- half-Heusler HoPtSb: DFT (r2SCAN) isochoric specific heat at 298 K 0.151 J/(g K)